First-principles data

According to optB88-vdW//rev-vdW-DF2, cyclo[CH$_{2}$CH$_{2}$CHCHCH$_{2}$CHCHCH]_ads → cyclo[CH$_{2}$CHCHCHCH$_{2}$CHCHCH]_ads + H_ads at the rhodium (111) surface (remark: not checked against measurements) has a reaction energy E$_{rxn}$, non-interacting separate adsorbates of -0.34 eV.

At the r2SCAN+rVV10 level, AlMe2Cl adsorbed on fluorinated monoclinic HfO2(-111), with 18.3 F per nm² (associative (non-dissociative) adsorption at 0.76 nm⁻²) (remark: not checked against measurements; counts from the monomer, though the vapour can be largely dimers; the surface is metastable, as it has a lower form; a bond of the surface opens) shows an E$_{slab}$+ads − E$_{slab}$ − E$_{ads}$,free of -1.47 eV.

At the LAK on r2SCAN geometries level, β-Ga2O3 (C2/m) with Ta on 2.5% of the Ga sites (9.5×10²⁰ cm⁻³) (periodic array of neutral dopants, site beside 6 O, at the undoped r2SCAN lattice, no spin-orbit coupling) (remark: the same calculation in HSE06 missed its lab check) shows a calculated E$_{g}$(charged) − E$_{g}$(neutral) for the undoped host with as many extra electrons in jellium of -0.005 eV, an absorption-edge upshift ΔE (undoped host + jellium, same electron concentration n) of 1.024 eV, an optical effective mass m*$_{opt}$ of the dopant-free host with as many extra electrons and a uniform neutralizing background of 0.427 m0 and an unscreened ω$_{p}$ of the jellium-compensated pristine host at equal electron concentration of 1.75 eV.

According to HSE06 on r2SCAN geometries, a Ga atom (bonded to 4 O; 3.90 Å from the defect) at interstitial H (charge -1; as a hydroxyl; nearest metals Zn at 2.6 Å, Zn at 2.7 Å, In at 2.7 Å, In at 2.9 Å and Zn at 3.4 Å) in amorphous InGaZnO4 (remark: such values missed their lab check; a learned potential made the glass; it may ionize in a larger cell; metals trap two of the electrons, and in HSE06 such forms are almost never as stable as charge +1) has a ⁷¹Ga C_Q of -12.9 MHz.

According to ωB97X-D3(BJ), the transition state of the gas-phase ligand exchange Ni(CH2CHCH2)Cp + BH3 → NiHCp + BH2CH2CHCH2 (step 1 of 2 on the singlet surface) has a separation of the boron and carbon atoms between which the reaction forms a bond of 2.13 Å and a B-C Mayer bond order (bond formed by the reaction) of 0.36.

According to scalar-relativistic r2SCAN, a pair of neutral Be and Kr atoms in vacuum (lowest-energy state found, μ > 0 for Kr(δ+) polarity) has a permanent dipole moment (PDM) at R = 2.4 Å of 3.01 D, a permanent dipole moment (PDM) at R = 2.6 Å of 2.19 D, a permanent dipole moment (PDM) at R = 2.8 Å of 1.54 D, a permanent dipole moment (PDM) at R = 3 Å of 1.05 D, a permanent dipole moment (PDM) at R = 3.25 Å of 0.63 D and a permanent dipole moment (PDM) at R = 3.5 Å of 0.37 D.

According to B2GP-PLYP-D3(BJ)//ωB97X-D3(BJ), the gas-phase dissociative electron attachment e⁻ + Ir(O2CH)3 → Ir(O2CH)2 + O2CH⁻ (remark: not checked against measurements) has a thermochemical threshold at 0 K of -0.11 eV.

At the LAK on r2SCAN geometries level, an O atom (neighbours Ga at 1.87 Å (which has 3 O), Zn at 1.94 Å (4 O), Zn at 1.98 Å (4 O), Zn at 2.21 Å (4 O); 3.04 Å from the defect) at an O vacancy (charge +1; the missing O was bonded to 2 Ga and 1 Zn; nearest metals Ga at 1.7 Å, Zn at 1.9 Å, Zn at 2.5 Å, Ga at 3.2 Å and Zn at 3.6 Å) in amorphous GaZnO_x (Ga/Zn = 1/2) (remark: a learned potential made the glass; this form is never the stable one in HSE06) shows an atomic s spin population ρ$_{s}$ in the PAW sphere of 0.005 electrons and a p contribution to the atom's net spin in its projector augmented-wave (PAW) sphere of 0.052 electrons.

At the r²SCAN level, the 13 O atoms (those within 4 Å of the defect) at an O vacancy (charge 0; the missing O was bonded to 1 In, 1 Ga and 1 Zn; nearest metals Zn at 1.7 Å, In at 2.0 Å, Ga at 2.6 Å, Zn at 3.2 Å and Ga at 3.6 Å) in amorphous In-Ga-Zn-O (In:Ga:Zn = 1:3:2) (remark: not checked against measurements; a learned potential made the glass) shows a mean initial-state ΔE$_{B}$(O 1s) relative to the same atoms with no defect of -0.03 eV.

According to ωB97X-D3(BJ), Ni(CH$_{2}$CHCH$_{2}$)$_{2}$ + SiH$_{2}$Cl$_{2}$ → Ni(CH$_{2}$CHCH$_{2}$)Cl + SiH$_{2}$ClCH$_{2}$CHCH$_{2}$ (gas-phase ligand exchange) has a S(TS) − S(separated reactants) at 298 K and 1 bar on the singlet spin surface of -180.1 J/(mol K) and a ΔZPE‡ (singlet, relative to separated reactants) of 8.5 kJ/mol.

According to optB88-vdW//rev-vdW-DF2, the dissociation step *Mo(CH$_{2}$CHCH$_{2}$)(CO) → *Mo(CO) + *CH$_{2}$CHCH$_{2}$ on the (111) facet of Mo (remark: this method puts whole depositions too far uphill) has a reaction energy E$_{rxn}$, non-interacting separate adsorbates of 0.37 eV.

At the r2SCAN+rVV10 level, a (10$\bar{1}$0) slab in vacuum with 6 cation layers cleaved from bulk wurtzite ZnO (space group P6_3mc) (2×1 cell, with 2 × (O replaced by 2 F) on each face per 34 Å² cell) (remark: not checked against measurements) shows an average surface M–F_2c bond length of 1.94 Å, an average Bader charge of 2-fold coordinated surface F of -0.73 e, an average surface M–F_3c bond length of 2.06 Å, an average Bader charge of 3-fold coordinated surface F of -0.78 e, an average surface M–O_3c bond length of 1.87 Å and an average Bader charge of 3-fold coordinated surface O of -1.22 e.

At the HSE06 on r2SCAN geometries level, Ge (Fd-3m) with Si on 0.781% of the Ge sites (3.4×10²⁰ cm⁻³) (periodic array of neutral dopants, at the undoped r2SCAN lattice, no spin-orbit coupling, conduction band edge taken at L) (remark: not checked against measurements) shows a dopant scattering strength for electrons 0.02 eV from the band edge at scattering vector 0.96 Å⁻¹, as rms matrix element times cell volume of 14 eV Å³.

According to DD-PBE0 on HSE06 geometries, a germanium-site vacancy in hexagonal GeO$_{2}$ (charge -1, spin 1/2, about C1 symmetry, nucleus: O with 2 Ge at 1.74 to 1.75 Å, 2.87 Å from the atom with the most spin) (remark: this charge is never the stable one) has an a$_{iso}$(¹⁷O) of -10.6 MHz, an anisotropic part b of the ¹⁷O hyperfine interaction (A∥ = a$_{iso}$ + 2b) of -2.56 MHz, a ¹⁷O C$_{Q}$ of -7.70 MHz and a local spin population from Voronoi analysis of 0.014 electrons.

At the DD-PBE0 on HSE06 geometries level, a complex of substitutional zinc and substitutional zinc in c-Si (charge 0, spin 1, about D3d symmetry, nucleus: Si with 4 Si at 2.36 Å, 3.83 Å from the atom with the most spin, mean of 6 alike) (remark: the ground state is unsure; probably depends on the cell's size) shows a local spin population from Voronoi analysis of 0.014 electrons.

According to LDA + Kubo-Greenwood on PBEsol geometries, randomly distributed Rh_Si substitutional defects in Rh$_{2}$Si [Pnma, no. 62] (6.2 defects per 100 lattice sites, i.e. 19% of the Si sublattice, static lattice, directionally averaged) (remark: not checked against measurements; may be somewhat high, as the method gives the perfect crystal a resistivity too; the perfect host distorts too) has a residual (zero-temperature) resistivity of 106 μΩ-cm and a specific residual resistivity of the defects ρ$_{0}$/c of 17 μΩ cm per % of sites.

At the DD-RSH-CAM level, a molybdenum-for-dysprosium substitution in cubic Dy$_{2}$O$_{3}$ (8a site, CN = 6 (O), d$_{avg}$ = 2.28 Å) (remark: less sure for a partly filled d or f shell; the host's gap may be too wide) shows a (0/−1) charge transition level above the VBM of 6.56 eV and a (0/−1) charge transition level below the CBM of 0.17 eV.

According to ωB97M-V/SMD//B3LYP-D4, the Si-N bond-breaking reaction in wet etching of silicon nitride (modeled as a Si(NH$_{2}$)$_{2}$F-NHSiH$_{3}$ cluster) by aqueous HF$_{2}$⁻ with NH$_{4}$⁺ (explicit solvation by 3 extra waters, 1 molar etchant in preassociated form, associative channel) (remark: this method missed its lab check) has a Gibbs free energy of the product complex relative to the separated reactants at 25 °C of -105.9 kJ/mol.

At the transition-state theory on rev-vdW-DF2//r2SCAN+rVV10 level, the reaction triazole → C2H3N3* (with its ring open; triazole = 1,2,4-triazole) on clean TiN (100) facet (1.16 nm² periodic slab, gas held at 10 Pa) (remark: this method missed its lab check on sticking probabilities; with estimated vibrations) shows a common logarithm of the forward reaction rate coefficient (per second, from the adsorbed state) at 250 °C of 1.5.

According to scalar-relativistic ωB97M-V, a pair of neutral Mg and Bi atoms in vacuum (lowest-energy state found, zero impact parameter, as a function of c.m. collision energy) (remark: not checked against measurements) has an apsis of the collision at 300 eV of 0.818 Å, an apsis of the collision at 1000 eV of 0.570 Å and an apsis of the collision at 3000 eV of 0.3941 Å.

According to HSE06 ΔSCF on r2SCAN+rVV10 geometries, a surface O atom (bonded to Si, and to Ta of the adsorbate; 0.3 Å below the adsorbate-free surface's top heavy atom) beside the adsorbed product of the step Ta-O-H* + Hf(NMe2)4 → Ta-O-Hf(NMe2)3* + HNMe2 (earlier: TaCl5 binds at O-H and loses Cl as HCl, then H2O replaces the grafted group's Cl with OH, releasing HCl (four times)) on silanol-terminated SiO$_{2}$ (α-cristobalite, (101) face) with 4.9 single ≡Si–OH sites per nm² (0.61 nm⁻² coverage) (remark: its lab check passed, but had no case like this; the product may have lower forms) has an O 1s core-electron binding energy (CEBE) from the adsorbate-free substrate's vacuum level on a scale anchored to one measured line of 536.69 eV and an O 1s CLS relative to the substrate component of -1.26 eV.

According to B3LYP-D4/C-PCM, the transition state in the aqueous cleavage of the Ge-Si bond of Ge(SiH3)2F-SiH3 (a cluster model of SiGe) by HF2⁻ (3 further explicit waters, etchant at 1 mol/L, direct path with no adduct; at this point: Ge-F forms, Si-F forms, Ge-Si breaks and H transfer) has a length of the Ge–Si bond to the leaving group of 3.200 Å, a modulus of the imaginary frequency ω$_{i}$ of 155 1/cm, a Ge-F distance (forming bond) of 1.903 Å and an angle between the forming bond and the leaving-group bond of 167 °.

According to r2SCAN ΔSCF on r2SCAN+rVV10 geometries, a Ru atom (bonded to 7 C, and to 2 Al of the surface) of intact adsorbed tricarbonyl(2,3-dimethylbutadiene)ruthenium on clean (110)-oriented RuAl surface (1.00 nm⁻² coverage) (remark: not checked against measurements; at best metastable, as a reacted form is lower; less sure for a transition metal in a compound) has a core-level Ru 3d5/2 binding-energy shift (relative to Ru bonded to 7 C in gaseous Ru(dmbd)(CO)3, after adding the adsorbate-free surface's work function) of -2.39 eV, an initial-state part of the Ru 3d5/2 shift (relative to Ru bonded to 7 C in gaseous Ru(dmbd)(CO)3, after adding the adsorbate-free surface's work function) of 0.04 eV and a final-state (screening) part of the Ru 3d5/2 shift (relative to Ru bonded to 7 C in gaseous Ru(dmbd)(CO)3, after adding the adsorbate-free surface's work function) of -2.43 eV.

At the r2SCAN on HSE06 geometries level, a silicon-site vacancy in ZrSiO$_{4}$ [I4$_{1}$/amd, no. 141] (spin-1/2 center with charge -1 and roughly C1 symmetry) (remark: the state is in doubt) shows a total spin population on the O atoms of 1.00 electrons, a total spin population on the Si atoms of 0.00 electrons and a total spin population on the Zr atoms of 0.00 electrons.